Relaxed structures from a DFT study of Au on Nb's site at the 1/2⟨111⟩ screw dislocation in Nb (Im-3m)

They can include metastable forms and reference structures, such as a clean host or a free molecule. Learned potentials proposed many of the starting structures, and made any amorphous part.

The defect in the dipole's cell (AuNb404), relaxed in PBEsol with the first 222 atoms held:
405
Lattice="20.0833 -20.8592 1.4861 20.0833 20.8592 -1.4861 0 0 8.5031" pbc="T T T"
Nb 20.99 17.399 -1.175
Nb 11.526 10.426 -0.655
Nb 15.645 8.146 -0.403
Nb 15.648 12.7 -0.422
Nb 23.69 12.772 -0.394
Nb 19.711 10.424 -0.332
Nb 19.703 15.042 -0.294
Nb 15.62 3.591 -0.241
Nb 6.013 5.881 -0.106
Nb 19.572 19.676 -0.13
Nb 15.473 -1.025 0.122
Nb 10.142 3.651 0.221
Nb 10.147 8.156 0.206
Nb 4.822 -1.022 0.353
Nb 26.31 12.783 0.428
Nb 14.277 5.873 0.534
Nb 14.278 10.423 0.451
Nb 11.457 -8.085 0.644
Nb 11.462 -3.385 0.558
Nb 18.362 8.129 0.621
Nb 18.365 12.718 0.604
Nb 22.359 15.099 0.624
Nb 8.775 1.329 0.714
Nb 4.669 3.598 0.686
Nb 18.322 17.317 0.713
Nb 7.535 -5.726 0.917
Nb 14.212 1.311 0.86
Nb 8.76 5.883 1.038
Nb 18.024 -5.757 1.225
Nb 3.562 -3.392 1.203
Nb 7.447 -1.036 1.178
Nb 18.022 -15.104 1.255
Nb 22.016 -12.722 1.275
Nb 18.009 -10.43 1.293
Nb 14.088 -3.372 1.294
Nb 12.903 8.155 1.34
Nb 26.103 -10.428 1.428
Nb 14.072 -8.076 1.438
Nb 3.401 1.272 1.47
Nb 12.898 3.611 1.486
Nb 17.011 10.423 1.508
Nb 24.991 15.132 1.475
Nb 17.003 5.857 1.586
Nb 21.047 12.747 1.558
Nb 17.01 14.989 1.551
Nb 10.148 -5.739 1.67
Nb 10.145 -1.034 1.655
Nb 20.99 17.399 1.659
Nb 7.389 3.617 1.793
Nb 20.809 -19.681 2.008
Nb 6.207 -3.37 2.03
Nb 16.736 -3.391 2.119
Nb 12.847 -1.041 2.131
Nb 20.678 -15.047 2.173
Nb 20.67 -10.429 2.211
Nb 11.53 5.879 2.225
Nb 11.526 10.426 2.18
Nb 16.691 -12.777 2.273
Nb 24.733 -12.705 2.3
Nb 16.692 -8.084 2.259
Nb 2.158 -1.094 2.29
Nb 12.761 -5.727 2.421
Nb 6.077 1.315 2.434
Nb 15.645 8.146 2.431
Nb 15.648 12.7 2.413
Nb 23.69 12.772 2.44
Nb 28.855 -10.43 2.534
Nb 19.711 10.424 2.502
Nb 19.703 15.042 2.541
Nb 11.511 1.324 2.578
Nb 15.62 3.591 2.593
Nb 8.84 -8.084 2.707
Nb 6.013 5.881 2.729
Nb 19.572 19.676 2.705
Nb 8.831 -3.384 2.768
Nb 15.473 -1.025 2.956
Nb 10.147 8.156 3.04
Nb 19.392 -17.403 3.054
Nb 19.336 -8.107 3.14
Nb 10.142 3.651 3.055
Nb 23.371 -14.994 3.162
Nb 19.334 -12.752 3.156
Nb 23.37 -10.428 3.205
Nb 15.388 -5.726 3.211
Nb 4.822 -1.022 3.187
Nb 15.38 -10.431 3.275
Nb 14.278 10.423 3.285
Nb 26.31 12.783 3.262
Nb 27.473 -12.699 3.39
Nb 11.462 -3.385 3.392
Nb 14.277 5.873 3.369
Nb 18.365 12.718 3.439
Nb 11.457 -8.085 3.478
Nb 8.775 1.329 3.548
Nb 4.669 3.598 3.52
Nb 18.362 8.129 3.456
Nb 22.359 15.099 3.459
Nb 18.322 17.317 3.547
Nb 14.212 1.311 3.694
Nb 7.535 -5.726 3.752
Nb 8.76 5.883 3.872
Nb 22.059 -17.322 4
Nb 3.562 -3.392 4.038
Nb 7.447 -1.036 4.012
Nb 18.022 -15.104 4.089
Nb 22.016 -12.722 4.109
Nb 18.009 -10.43 4.128
Nb 18.024 -5.757 4.059
Nb 14.088 -3.372 4.128
Nb 12.903 8.155 4.175
Nb 26.103 -10.428 4.262
Nb 14.072 -8.076 4.272
Nb 3.401 1.272 4.305
Nb 12.898 3.611 4.321
Nb 17.011 10.423 4.342
Nb 24.991 15.132 4.309
Nb 17.003 5.857 4.421
Nb 21.047 12.747 4.392
Nb 17.01 14.989 4.386
Nb 10.148 -5.739 4.504
Nb 10.145 -1.034 4.489
Nb 20.99 17.399 4.494
Nb 7.389 3.617 4.627
Nb 20.809 -19.681 4.843
Nb 6.207 -3.37 4.864
Nb 20.678 -15.047 5.007
Nb 20.67 -10.429 5.046
Nb 16.736 -3.391 4.953
Nb 12.847 -1.041 4.966
Nb 11.526 10.426 5.014
Nb 16.691 -12.777 5.107
Nb 24.733 -12.705 5.135
Nb 16.692 -8.084 5.093
Nb 2.158 -1.094 5.124
Nb 11.53 5.879 5.059
Nb 15.648 12.7 5.247
Nb 12.761 -5.727 5.255
Nb 6.077 1.315 5.268
Nb 15.645 8.146 5.265
Nb 19.711 10.424 5.336
Nb 23.69 12.772 5.275
Nb 28.855 -10.43 5.368
Nb 11.511 1.324 5.412
Nb 15.62 3.591 5.428
Nb 19.703 15.042 5.375
Nb 8.84 -8.084 5.541
Nb 19.572 19.676 5.539
Nb 8.831 -3.384 5.602
Nb 6.013 5.881 5.563
Nb 15.473 -1.025 5.79
Nb 19.392 -17.404 5.888
Nb 10.142 3.651 5.89
Nb 10.147 8.156 5.874
Nb 23.371 -14.994 5.996
Nb 19.334 -12.752 5.99
Nb 23.37 -10.427 6.039
Nb 19.336 -8.107 5.975
Nb 15.388 -5.726 6.045
Nb 4.822 -1.022 6.022
Nb 15.38 -10.431 6.11
Nb 14.278 10.423 6.12
Nb 26.31 12.783 6.096
Nb 27.473 -12.699 6.225
Nb 11.462 -3.385 6.226
Nb 14.277 5.873 6.203
Nb 11.457 -8.085 6.313
Nb 18.362 8.129 6.29
Nb 18.365 12.718 6.273
Nb 22.359 15.099 6.293
Nb 8.775 1.329 6.382
Nb 4.669 3.598 6.355
Nb 18.322 17.317 6.382
Nb 14.212 1.311 6.529
Nb 7.535 -5.726 6.586
Nb 8.76 5.883 6.706
Nb 22.059 -17.322 6.834
Nb 7.447 -1.036 6.847
Nb 18.022 -15.104 6.923
Nb 22.016 -12.722 6.943
Nb 18.024 -5.757 6.894
Nb 3.562 -3.392 6.872
Nb 18.009 -10.43 6.962
Nb 14.088 -3.372 6.962
Nb 12.903 8.155 7.009
Nb 26.103 -10.428 7.097
Nb 14.072 -8.075 7.106
Nb 3.401 1.272 7.139
Nb 24.991 15.132 7.143
Nb 12.898 3.611 7.155
Nb 17.011 10.423 7.177
Nb 21.047 12.747 7.226
Nb 17.01 14.989 7.22
Nb 10.148 -5.739 7.339
Nb 10.145 -1.034 7.324
Nb 17.003 5.857 7.255
Nb 7.389 3.617 7.461
Nb 20.809 -19.681 7.677
Nb 6.207 -3.37 7.699
Nb 20.678 -15.047 7.841
Nb 16.736 -3.391 7.787
Nb 12.847 -1.041 7.8
Nb 16.691 -12.777 7.942
Nb 20.67 -10.429 7.88
Nb 16.692 -8.084 7.927
Nb 11.53 5.879 7.894
Nb 24.733 -12.705 7.969
Nb 2.158 -1.094 7.958
Nb 12.761 -5.727 8.089
Nb 6.077 1.315 8.103
Nb 28.855 -10.43 8.202
Nb 11.511 1.324 8.247
Nb 8.84 -8.084 8.375
Nb 8.831 -3.384 8.437
Nb 19.392 -17.403 8.723
Nb 23.371 -14.994 8.831
Nb 19.334 -12.752 8.824
Nb 19.336 -8.107 8.809
Nb 15.38 -10.431 8.944
Nb 23.37 -10.427 8.874
Nb 15.388 -5.726 8.88
Nb 27.473 -12.699 9.059
Nb 22.059 -17.322 9.669
Nb 27.62 10.424 -0.591
Nb 23.687 8.089 -0.387
Nb 19.691 5.811 -0.263
Nb 34.168 3.363 -0.161
Nb 19.56 1.174 -0.062
Nb 30.234 1.014 0.102
Nb 30.205 5.693 0.197
Nb 27.494 -3.583 0.423
Nb 36.982 -1.274 0.407
Nb 26.311 8.076 0.445
Nb 26.221 3.45 0.608
Nb 22.373 10.428 0.587
Nb 32.94 1.024 0.693
Nb 36.82 3.391 0.673
Nb 22.342 5.761 0.651
Nb 18.31 3.532 0.763
Nb 31.62 -5.892 0.852
Nb 22.241 1.09 0.852
Nb 18.137 -1.1 1.015
Nb 32.828 5.703 0.953
Nb 22.077 -3.531 1.113
Nb 26.201 -1.282 1.056
Nb 35.72 -3.606 1.193
Nb 31.621 -1.318 1.166
Nb 28.925 8.063 1.233
Nb 22.023 -8.13 1.261
Nb 26.107 -5.859 1.349
Nb 28.88 3.336 1.295
Nb 12.906 12.694 1.324
Nb 14.065 -12.796 1.447
Nb 25.005 10.428 1.438
Nb 35.558 1.021 1.52
Nb 24.97 5.755 1.519
Nb 21.041 8.107 1.572
Nb 10.15 -10.439 1.679
Nb 30.23 -8.163 1.677
Nb 30.258 -3.668 1.67
Nb 24.894 1.049 1.747
Nb 20.975 3.456 1.701
Nb 16.891 1.265 1.822
Nb 20.814 -1.186 1.939
Nb 31.523 3.357 1.913
Nb 34.37 -5.888 1.987
Nb 31.536 8.064 2.001
Nb 20.69 -5.813 2.142
Nb 24.769 -3.581 2.137
Nb 27.621 10.425 2.245
Nb 24.739 -8.143 2.286
Nb 28.937 -1.422 2.288
Nb 34.316 -1.325 2.278
Nb 27.612 5.701 2.29
Nb 38.225 1.091 2.421
Nb 12.762 -10.439 2.469
Nb 28.85 -5.885 2.502
Nb 23.69 8.082 2.455
Nb 27.562 0.995 2.562
Nb 23.637 3.39 2.593
Nb 19.693 5.81 2.572
Nb 34.174 3.362 2.673
Nb 19.569 1.173 2.763
Nb 33.004 -3.629 2.924
Nb 23.509 -1.254 2.878
Nb 30.268 1.008 2.941
Nb 19.401 -3.461 3.005
Nb 30.224 5.719 3.037
Nb 23.386 -5.85 3.131
Nb 15.384 -15.14 3.234
Nb 36.988 -1.275 3.241
Nb 27.488 -3.612 3.262
Nb 26.315 8.075 3.283
Nb 27.476 -8.158 3.377
Nb 26.287 3.352 3.421
Nb 22.372 10.43 3.42
Nb 32.941 1.02 3.521
Nb 36.824 3.391 3.506
Nb 22.348 5.755 3.491
Nb 18.31 3.532 3.596
Nb 31.623 -5.897 3.688
Nb 22.23 1.088 3.69
Nb 18.139 -1.098 3.848
Nb 32.835 5.706 3.788
Nb 22.079 -3.526 3.949
Nb 26.19 -1.291 3.888
Nb 35.718 -3.606 4.028
Nb 31.641 -1.349 4.01
Nb 22.022 -8.131 4.096
Nb 28.909 3.35 4.12
Nb 28.922 8.063 4.068
Nb 26.111 -5.86 4.188
Nb 12.907 12.693 4.16
Nb 14.066 -12.795 4.281
Nb 24.988 5.735 4.335
Nb 25.005 10.428 4.274
Nb 35.568 1.02 4.35
Nb 21.043 8.108 4.407
Nb 10.151 -10.439 4.514
Nb 30.232 -8.165 4.512
Nb 30.254 -3.656 4.511
Nb 20.978 3.459 4.53
Nb 24.92 1.037 4.585
Nb 16.888 1.266 4.655
Nb 31.548 3.376 4.749
Nb 34.373 -5.894 4.822
Nb 20.81 -1.192 4.769
Nb 31.537 8.069 4.838
Nb 20.69 -5.811 4.977
Nb 24.772 -3.577 4.961
Nb 24.739 -8.142 5.123
Nb 28.908 -1.348 5.095
Nb 34.316 -1.327 5.115
Nb 27.614 5.699 5.134
Nb 27.623 10.422 5.078
Nb 12.764 -10.436 5.303
Nb 28.852 -5.881 5.336
Nb 38.223 1.09 5.258
Nb 23.69 8.082 5.289
Nb 27.582 1.032 5.429
Nb 23.639 3.393 5.422
Nb 19.693 5.81 5.405
Nb 34.176 3.366 5.506
Nb 19.567 1.175 5.598
Nb 23.505 -1.254 5.723
Nb 30.348 1.02 5.749
Nb 33.004 -3.63 5.762
Nb 19.398 -3.462 5.838
Nb 30.228 5.724 5.86
Nb 23.391 -5.847 5.967
Nb 15.388 -15.137 6.069
Nb 27.492 -3.579 6.098
Nb 36.982 -1.276 6.076
Nb 26.311 8.07 6.114
Nb 27.477 -8.152 6.212
Nb 26.264 3.37 6.257
Nb 36.821 3.393 6.342
Nb 22.348 5.761 6.321
Nb 22.374 10.427 6.254
Nb 32.952 1.022 6.36
Nb 18.31 3.533 6.431
Nb 31.618 -5.888 6.519
Nb 22.2 1.093 6.506
Nb 32.833 5.709 6.627
Nb 26.188 -1.253 6.713
Nb 18.139 -1.098 6.684
Nb 22.081 -3.53 6.784
Nb 22.024 -8.128 6.93
Nb 35.719 -3.608 6.863
Nb 31.603 -1.35 6.856
Nb 28.924 8.066 6.903
Nb 26.111 -5.85 7.023
Nb 28.908 3.341 6.953
Nb 12.908 12.691 6.992
Nb 14.067 -12.794 7.117
Nb 25.006 10.431 7.107
Nb 35.563 1.021 7.185
Nb 24.99 5.722 7.174
Nb 21.042 8.107 7.24
Nb 10.152 -10.438 7.349
Nb 30.231 -8.161 7.346
Nb 30.25 -3.655 7.339
Nb 24.795 1.051 7.395
Nb 20.971 3.462 7.37
Nb 16.889 1.265 7.488
Nb 20.806 -1.189 7.607
Nb 31.529 3.358 7.586
Nb 34.369 -5.889 7.656
Nb 31.533 8.065 7.675
Nb 20.69 -5.81 7.811
Nb 24.784 -3.542 7.8
Nb 28.88 -1.312 7.935
Nb 34.309 -1.324 7.949
Nb 24.74 -8.14 7.956
Nb 27.604 5.709 7.964
Nb 12.764 -10.437 8.138
Nb 38.226 1.091 8.092
Nb 28.849 -5.876 8.17
Au 27.414 1.112 8.248
Nb 23.624 3.401 8.259
Nb 32.999 -3.624 8.593
Nb 23.495 -1.247 8.553
Nb 19.398 -3.461 8.674
Nb 23.388 -5.845 8.796
Nb 15.386 -15.137 8.905
Nb 27.475 -8.155 9.044

The defect in the dipole's cell (AuNb404), relaxed in PBEsol with the first 222 atoms held:
405
Lattice="20.0833 -20.8592 1.4861 20.0833 20.8592 -1.4861 0 0 8.5031" pbc="T T T"
Nb 34.175 3.365 -0.151
Nb 6.013 5.881 -0.106
Nb 15.473 -1.025 0.122
Nb 30.237 1.029 0.224
Nb 10.142 3.651 0.221
Nb 30.234 5.734 0.209
Nb 27.484 -3.616 0.392
Nb 11.457 -8.085 0.644
Nb 11.462 -3.385 0.558
Nb 32.935 1.031 0.701
Nb 8.775 1.329 0.714
Nb 36.821 3.387 0.676
Nb 4.669 3.598 0.686
Nb 26.17 -1.316 1.019
Nb 18.139 -1.093 1.017
Nb 32.847 5.721 0.962
Nb 8.76 5.883 1.038
Nb 22.065 -3.538 1.114
Nb 18.024 -5.757 1.225
Nb 31.607 -1.334 1.165
Nb 7.447 -1.036 1.178
Nb 18.022 -15.104 1.255
Nb 22.016 -12.722 1.275
Nb 18.009 -10.43 1.293
Nb 22.019 -8.134 1.258
Nb 26.105 -5.878 1.344
Nb 14.088 -3.372 1.294
Nb 28.92 3.38 1.321
Nb 26.103 -10.428 1.428
Nb 14.072 -8.076 1.438
Nb 14.071 -12.788 1.451
Nb 35.56 1.017 1.526
Nb 3.401 1.272 1.47
Nb 10.148 -5.739 1.67
Nb 30.24 -3.655 1.658
Nb 10.145 -1.034 1.655
Nb 7.389 3.617 1.793
Nb 20.811 -1.182 1.946
Nb 31.551 3.379 1.945
Nb 20.809 -19.681 2.008
Nb 31.542 8.079 2.007
Nb 20.682 -5.812 2.14
Nb 24.762 -3.595 2.12
Nb 16.736 -3.391 2.119
Nb 28.871 -1.329 2.136
Nb 12.847 -1.041 2.131
Nb 20.678 -15.047 2.173
Nb 20.67 -10.429 2.211
Nb 16.691 -12.777 2.273
Nb 24.733 -12.705 2.3
Nb 24.736 -8.151 2.282
Nb 16.692 -8.084 2.259
Nb 12.761 -5.727 2.421
Nb 38.224 1.089 2.424
Nb 6.077 1.315 2.434
Nb 12.764 -10.432 2.472
Nb 28.852 -5.884 2.488
Nb 27.535 1.036 2.581
Nb 11.511 1.324 2.578
Nb 34.175 3.365 2.683
Nb 6.013 5.881 2.729
Nb 8.831 -3.384 2.768
Nb 23.49 -1.273 2.89
Nb 19.394 -3.457 3.008
Nb 15.473 -1.025 2.956
Nb 30.234 5.734 3.043
Nb 19.392 -17.403 3.054
Nb 19.336 -8.107 3.14
Nb 23.378 -5.862 3.127
Nb 30.237 1.029 3.058
Nb 10.142 3.651 3.055
Nb 15.39 -15.137 3.239
Nb 23.371 -14.994 3.162
Nb 19.334 -12.752 3.156
Nb 23.37 -10.428 3.205
Nb 15.388 -5.726 3.211
Nb 27.484 -3.616 3.227
Nb 15.38 -10.431 3.275
Nb 27.473 -12.699 3.39
Nb 27.478 -8.159 3.373
Nb 11.462 -3.385 3.392
Nb 11.457 -8.085 3.478
Nb 32.935 1.031 3.535
Nb 8.775 1.329 3.548
Nb 36.821 3.387 3.51
Nb 4.669 3.598 3.52
Nb 32.847 5.721 3.796
Nb 22.065 -3.538 3.949
Nb 26.17 -1.316 3.853
Nb 18.139 -1.093 3.851
Nb 8.76 5.883 3.872
Nb 22.059 -17.322 4
Nb 31.607 -1.334 3.999
Nb 7.447 -1.036 4.012
Nb 18.022 -15.104 4.089
Nb 22.016 -12.722 4.109
Nb 18.009 -10.43 4.128
Nb 22.019 -8.134 4.092
Nb 18.024 -5.757 4.059
Nb 14.088 -3.372 4.128
Nb 26.105 -5.878 4.179
Nb 28.92 3.38 4.155
Nb 14.071 -12.788 4.286
Nb 26.103 -10.428 4.262
Nb 14.072 -8.076 4.272
Nb 3.401 1.272 4.305
Nb 35.56 1.017 4.36
Nb 10.148 -5.739 4.504
Nb 30.24 -3.655 4.492
Nb 10.145 -1.034 4.489
Nb 7.389 3.617 4.627
Nb 20.809 -19.681 4.843
Nb 20.811 -1.182 4.78
Nb 31.551 3.379 4.78
Nb 31.542 8.079 4.841
Nb 20.678 -15.047 5.007
Nb 20.67 -10.429 5.046
Nb 20.682 -5.812 4.975
Nb 24.762 -3.596 4.954
Nb 16.736 -3.391 4.953
Nb 28.871 -1.329 4.97
Nb 12.847 -1.041 4.966
Nb 16.691 -12.777 5.107
Nb 24.733 -12.705 5.135
Nb 24.736 -8.151 5.116
Nb 16.692 -8.084 5.093
Nb 12.764 -10.432 5.306
Nb 28.852 -5.884 5.322
Nb 12.761 -5.727 5.255
Nb 38.224 1.089 5.258
Nb 6.077 1.315 5.268
Nb 27.535 1.036 5.416
Nb 11.511 1.324 5.412
Nb 34.175 3.365 5.518
Nb 8.831 -3.384 5.602
Nb 6.013 5.881 5.563
Nb 23.49 -1.273 5.725
Nb 19.394 -3.457 5.843
Nb 15.473 -1.025 5.79
Nb 19.392 -17.404 5.888
Nb 30.237 1.029 5.892
Nb 10.142 3.651 5.89
Nb 30.234 5.734 5.878
Nb 23.371 -14.994 5.996
Nb 19.334 -12.752 5.99
Nb 23.37 -10.427 6.039
Nb 19.336 -8.107 5.975
Nb 23.378 -5.862 5.961
Nb 15.388 -5.726 6.045
Nb 15.39 -15.137 6.073
Nb 15.38 -10.431 6.11
Nb 27.484 -3.616 6.061
Nb 27.473 -12.699 6.225
Nb 27.478 -8.159 6.207
Nb 11.462 -3.385 6.226
Nb 11.457 -8.085 6.313
Nb 36.821 3.387 6.344
Nb 32.935 1.031 6.37
Nb 8.775 1.329 6.382
Nb 4.669 3.598 6.355
Nb 32.847 5.721 6.63
Nb 26.17 -1.316 6.688
Nb 18.139 -1.093 6.686
Nb 8.76 5.883 6.706
Nb 22.059 -17.322 6.834
Nb 22.065 -3.538 6.783
Nb 31.607 -1.334 6.833
Nb 7.447 -1.036 6.847
Nb 18.022 -15.104 6.923
Nb 22.016 -12.722 6.943
Nb 22.019 -8.134 6.926
Nb 18.024 -5.757 6.894
Nb 18.009 -10.43 6.962
Nb 26.105 -5.878 7.013
Nb 14.088 -3.372 6.962
Nb 28.92 3.38 6.99
Nb 14.071 -12.788 7.12
Nb 26.103 -10.428 7.097
Nb 14.072 -8.075 7.106
Nb 3.401 1.272 7.139
Nb 35.56 1.017 7.195
Nb 10.148 -5.739 7.339
Nb 30.24 -3.655 7.327
Nb 10.145 -1.034 7.324
Nb 7.389 3.617 7.461
Nb 20.811 -1.182 7.614
Nb 31.551 3.379 7.614
Nb 20.809 -19.681 7.677
Nb 31.542 8.079 7.675
Nb 20.678 -15.047 7.841
Nb 20.682 -5.812 7.809
Nb 24.762 -3.595 7.789
Nb 16.736 -3.391 7.787
Nb 28.871 -1.329 7.804
Nb 12.847 -1.041 7.8
Nb 16.691 -12.777 7.942
Nb 20.67 -10.429 7.88
Nb 16.692 -8.084 7.927
Nb 24.733 -12.705 7.969
Nb 24.736 -8.151 7.951
Nb 12.764 -10.432 8.14
Nb 12.761 -5.727 8.089
Nb 38.224 1.089 8.092
Nb 6.077 1.315 8.103
Nb 28.852 -5.884 8.157
Nb 11.511 1.324 8.247
Nb 27.535 1.036 8.25
Nb 8.831 -3.384 8.437
Nb 23.49 -1.273 8.559
Nb 19.392 -17.403 8.723
Nb 19.394 -3.457 8.677
Nb 23.371 -14.994 8.831
Nb 19.334 -12.752 8.824
Nb 19.336 -8.107 8.809
Nb 23.378 -5.862 8.795
Nb 15.39 -15.137 8.907
Nb 15.38 -10.431 8.944
Nb 23.37 -10.427 8.874
Nb 15.388 -5.726 8.88
Nb 27.478 -8.159 9.042
Nb 27.473 -12.699 9.059
Nb 22.059 -17.322 9.669
Nb 20.987 17.397 -1.179
Nb 11.529 10.426 -0.653
Nb 27.612 10.428 -0.589
Nb 23.675 8.089 -0.375
Nb 15.659 8.15 -0.398
Nb 19.709 10.423 -0.351
Nb 15.662 12.697 -0.415
Nb 23.676 12.762 -0.39
Nb 19.694 5.822 -0.26
Nb 19.699 15.028 -0.291
Nb 23.645 3.39 -0.241
Nb 15.622 3.593 -0.24
Nb 19.572 1.18 -0.069
Nb 19.575 19.674 -0.131
Nb 10.149 8.155 0.207
Nb 36.982 -1.276 0.41
Nb 4.824 -1.021 0.352
Nb 26.304 8.074 0.443
Nb 14.264 10.424 0.442
Nb 26.303 12.781 0.43
Nb 14.28 5.875 0.536
Nb 26.294 3.369 0.585
Nb 22.365 5.736 0.644
Nb 18.371 8.145 0.634
Nb 22.351 10.425 0.595
Nb 18.374 12.703 0.617
Nb 22.366 15.115 0.614
Nb 18.324 17.315 0.713
Nb 31.623 -5.89 0.842
Nb 18.318 3.536 0.764
Nb 7.533 -5.727 0.919
Nb 22.243 1.088 0.862
Nb 14.213 1.312 0.859
Nb 35.716 -3.605 1.195
Nb 3.561 -3.395 1.203
Nb 28.923 8.08 1.236
Nb 12.908 8.155 1.341
Nb 12.912 12.694 1.324
Nb 24.981 10.426 1.444
Nb 12.897 3.613 1.487
Nb 24.992 5.726 1.503
Nb 16.979 10.424 1.495
Nb 21.058 12.777 1.543
Nb 24.99 15.128 1.475
Nb 17.011 5.871 1.588
Nb 21.058 8.072 1.557
Nb 17.018 14.977 1.554
Nb 10.147 -10.432 1.684
Nb 30.236 -8.16 1.674
Nb 20.988 3.455 1.702
Nb 20.991 17.397 1.657
Nb 24.909 1.021 1.756
Nb 16.892 1.269 1.824
Nb 34.372 -5.886 1.988
Nb 6.207 -3.373 2.03
Nb 11.532 5.881 2.226
Nb 11.531 10.425 2.185
Nb 27.617 10.427 2.238
Nb 34.306 -1.322 2.278
Nb 2.159 -1.093 2.29
Nb 27.619 5.724 2.293
Nb 15.651 8.151 2.431
Nb 15.654 12.697 2.413
Nb 23.677 12.767 2.438
Nb 28.857 -10.43 2.533
Nb 23.678 8.085 2.452
Au 19.696 10.425 2.491
Nb 19.699 15.035 2.538
Nb 23.644 3.39 2.598
Nb 15.62 3.591 2.587
Nb 19.696 5.816 2.57
Nb 8.838 -8.083 2.708
Nb 19.574 19.675 2.704
Nb 19.571 1.18 2.766
Nb 32.993 -3.623 2.921
Nb 10.149 8.155 3.04
Nb 36.982 -1.277 3.243
Nb 4.823 -1.023 3.186
Nb 26.309 8.073 3.277
Nb 14.294 10.424 3.287
Nb 26.309 12.781 3.264
Nb 26.293 3.37 3.419
Nb 14.279 5.872 3.371
Nb 22.401 10.425 3.43
Nb 22.349 5.768 3.485
Nb 18.342 8.096 3.469
Nb 18.342 12.754 3.453
Nb 22.35 15.083 3.457
Nb 18.324 17.318 3.546
Nb 18.318 3.534 3.597
Nb 31.624 -5.889 3.677
Nb 22.242 1.09 3.695
Nb 14.212 1.31 3.696
Nb 7.533 -5.728 3.752
Nb 35.714 -3.602 4.022
Nb 3.561 -3.396 4.041
Nb 28.926 8.08 4.07
Nb 12.908 8.156 4.175
Nb 12.911 12.694 4.158
Nb 12.896 3.61 4.321
Nb 24.989 5.728 4.337
Nb 17.032 10.424 4.33
Nb 25.019 10.426 4.281
Nb 24.988 15.125 4.308
Nb 16.992 5.838 4.431
Nb 21.033 8.117 4.392
Nb 21.033 12.732 4.377
Nb 16.998 15.01 4.397
Nb 10.15 -10.432 4.52
Nb 30.236 -8.16 4.508
Nb 20.987 3.458 4.537
Nb 20.99 17.395 4.492
Nb 24.907 1.023 4.591
Nb 16.893 1.268 4.657
Nb 34.37 -5.884 4.822
Nb 6.206 -3.374 4.864
Nb 11.53 10.426 5.015
Nb 34.304 -1.319 5.115
Nb 2.158 -1.096 5.123
Nb 27.619 5.725 5.127
Nb 11.533 5.88 5.061
Nb 27.616 10.428 5.078
Nb 15.66 12.692 5.241
Nb 23.675 8.09 5.283
Nb 15.658 8.155 5.258
Nb 19.709 10.425 5.342
Nb 23.674 12.762 5.269
Nb 28.857 -10.43 5.368
Nb 23.644 3.391 5.428
Nb 15.62 3.59 5.426
Nb 19.697 5.822 5.399
Nb 19.701 15.028 5.367
Nb 8.842 -8.084 5.542
Nb 19.574 19.674 5.539
Nb 19.57 1.179 5.601
Nb 32.992 -3.621 5.755
Nb 10.149 8.156 5.874
Nb 4.822 -1.025 6.021
Nb 36.982 -1.276 6.078
Nb 26.306 8.07 6.114
Nb 14.275 10.424 6.127
Nb 26.307 12.785 6.1
Nb 14.277 5.876 6.205
Nb 26.293 3.369 6.253
Nb 22.36 5.747 6.327
Nb 18.367 8.139 6.296
Nb 22.357 10.425 6.259
Nb 18.369 12.709 6.279
Nb 22.362 15.105 6.299
Nb 18.319 3.539 6.434
Nb 18.325 17.313 6.384
Nb 31.624 -5.888 6.512
Nb 22.243 1.089 6.529
Nb 14.211 1.309 6.53
Nb 7.533 -5.729 6.587
Nb 35.713 -3.601 6.86
Nb 3.561 -3.396 6.871
Nb 28.925 8.08 6.907
Nb 12.911 8.155 7.007
Nb 12.916 12.694 6.989
Nb 25.009 10.426 7.102
Nb 24.989 15.124 7.14
Nb 12.898 3.611 7.157
Nb 24.99 5.73 7.168
Nb 16.999 5.851 7.25
Nb 21.037 8.11 7.231
Nb 17.021 10.424 7.167
Nb 21.039 12.739 7.215
Nb 17.006 14.997 7.216
Nb 30.236 -8.161 7.342
Nb 10.152 -10.432 7.353
Nb 24.909 1.019 7.425
Nb 20.984 3.455 7.37
Nb 16.892 1.269 7.493
Nb 34.369 -5.887 7.656
Nb 6.207 -3.372 7.698
Nb 34.304 -1.319 7.95
Nb 11.532 5.881 7.894
Nb 2.159 -1.094 7.957
Nb 27.618 5.723 7.962
Nb 28.855 -10.431 8.202
Nb 8.841 -8.084 8.378
Nb 32.993 -3.622 8.591
